Calculated properties

crystal	space group	method	result
NaLuTe2	R-3m	r2SCAN+rVV10 shifted to the HSE06 gap	n⊥c (λ = 589 nm) 2.92; refractive index along the c axis at 589 nm 2.65
CdCl6InSc	P312	r2SCAN+rVV10 shifted to the HSE06 gap	n⊥c (λ = 589 nm) 1.95; refractive index along the c axis at 589 nm 1.96
Br6GdSb	C2	r2SCAN+rVV10 shifted to the HSE06 gap	refractive index along c* at a wavelength of 589 nm 2.11; refractive index along the a axis at 589 nm 2.17; b-axis refractive index at 589 nm 2.18
F6IrSr	R-3	r2SCAN shifted to the HSE06 gap	n⊥c (λ = 589 nm) 1.64; refractive index along the c axis at 589 nm 1.76
Ba3CaSi2	Ibam	r2SCAN shifted to the HSE06 gap	refractive index along the a axis at 589 nm 4.59; b-axis refractive index at 589 nm 4.44; refractive index along the c axis at 589 nm 3.97
AgBa3O9Ta2	C2/m	r2SCAN shifted to the HSE06 gap	refractive index at 589 nm at 32° to the c axis 2.72; b-axis refractive index at 589 nm 2.85; refractive index for 589 nm light polarised at an angle of 34° to the a-axis 3.21
RbPb3Cl7	C2/m	r2SCAN shifted to the HSE06 gap+SOC	refractive index along the c axis at 589 nm 2.11; n(589 nm) for E ⊥ bc 2.13; b-axis refractive index at 589 nm 2.24
B6LiSi	Cmce	r2SCAN shifted to the HSE06 gap	refractive index along the a axis at 589 nm 2.98; b-axis refractive index at 589 nm 2.92; refractive index along the c axis at 589 nm 2.94
Cs2Pt(SeO3)2	C2/m	r2SCAN shifted to the HSE06 gap	principal refractive index at 589 nm (axis nearly normal to the ab plane) 1.78; refractive index for 589 nm light polarised at an angle of 6° to the a-axis 1.82; b-axis refractive index at 589 nm 1.96
Cl6Fe2K	P-1	r2SCAN+U+rVV10 shifted to the HSE06 gap	refractive index at 589 nm at 45° to the c axis 1.87; refractive index at 589 nm in a direction 17° from the b axis 2.01; refractive index for 589 nm light polarised at an angle of 43° to the a-axis 2.07
AuBaLaTe3	Cmcm	r2SCAN+rVV10 shifted to the HSE06 gap	refractive index along the a axis at 589 nm 3.62; b-axis refractive index at 589 nm 3.47; refractive index along the c axis at 589 nm 3.47
BrCl6Rb2Sb	P-1	r2SCAN+rVV10 shifted to the HSE06 gap	refractive index for 589 nm light polarised at an angle of 42° to the a-axis 1.95; refractive index for 589 nm light polarised at an angle of 48° to the a-axis 1.62; refractive index at 589 nm in a direction 38° from the b axis 1.79
CuHgPaTe3	P21/m	r2SCAN shifted to the HSE06 gap+SOC	refractive index at 589 nm at 24° to the c axis 3.36; refractive index for 589 nm light polarised at an angle of 45° to the a-axis 3.76; b-axis refractive index at 589 nm 3.73
Tl2MgHfO6	R3	r2SCAN shifted to the HSE06 gap	n⊥c (λ = 589 nm) 2.42; refractive index along the c axis at 589 nm 2.24
Na3Tb2Te6Y	C2/m	r2SCAN+rVV10 shifted to the HSE06 gap	refractive index along c* at a wavelength of 589 nm 2.74; b-axis refractive index at 589 nm 3.04; refractive index along the a axis at 589 nm 3.04
Cu3Se2Te2V	Cmm2	r2SCAN shifted to the HSE06 gap	refractive index along the a axis at 589 nm 4.37; b-axis refractive index at 589 nm 4.52; refractive index along the c axis at 589 nm 4.61
K2LiMnCl5	Cmc21	r2SCAN+U+rVV10 shifted to the HSE06 gap	refractive index along the a axis at 589 nm 1.68; b-axis refractive index at 589 nm 1.68; refractive index along the c axis at 589 nm 1.69
galenobismutite (Bi2PbS4)	-	r2SCAN+rVV10 shifted to the HSE06 gap	refractive index along the a axis at 589 nm 4.50; b-axis refractive index at 589 nm 4.61; refractive index along the c axis at 589 nm 4.54
FK2ORb	P21/m	r2SCAN shifted to the HSE06 gap	b-axis refractive index at 589 nm 1.61; refractive index for 589 nm light polarised at an angle of 11° to the a-axis 1.65; refractive index at 589 nm at 12° to the c axis 1.68
Na3Nd2DyTe6	C2/m	r2SCAN+rVV10 shifted to the HSE06 gap	refractive index along c* at a wavelength of 589 nm 2.80; b-axis refractive index at 589 nm 3.13; refractive index along the a axis at 589 nm 3.13
SrAgZn2F8	I-4	r2SCAN shifted to the HSE06 gap	n⊥c (λ = 589 nm) 1.83; refractive index along the c axis at 589 nm 1.71
Br6RuTl2	C2/m	r2SCAN+rVV10 shifted to the HSE06 gap	refractive index at 589 nm at 22° to the c axis 2.89; b-axis refractive index at 589 nm 3.08; refractive index for 589 nm light polarised at an angle of 22° to the a-axis 3.27
AgEuF6Rb2	P-1	r2SCAN shifted to the HSE06 gap	refractive index at 589 nm at 44° to the c axis 1.64; refractive index for 589 nm light polarised at an angle of 44° to the a-axis 1.72; refractive index at 589 nm at 46° to the c axis 1.81
Ca2AlF7	Pnma	r2SCAN shifted to the HSE06 gap	refractive index along the a axis at 589 nm 1.42; b-axis refractive index at 589 nm 1.42; refractive index along the c axis at 589 nm 1.43